r2SCAN meta-GGA run on Rb₂ZnO₂ [No. 72] finished: lowest optical phonon at the zone centre (negative if imaginary) = 53.46 cm⁻¹, mean electronic relative permittivity = 3.221, long-wavelength refractive index (mean over directions) = 1.795
r2SCAN meta-GGA run on YAlO₂S [No. 99], using the BiAlO₂S cell parameters finished: lowest optical phonon at the zone centre (negative if imaginary) = 186.2 cm⁻¹
r2SCAN meta-GGA run on Ru₂Cu [No. 187], using the Ru₂Rh cell parameters finished: lowest optical phonon at the zone centre (negative if imaginary) = 56.26 cm⁻¹
PET-OMat-S (machine-learned potential) run on Al₄NAs₃ [No. 25] finished: lowest optical phonon at the zone centre (negative if imaginary) = 78.32 cm⁻¹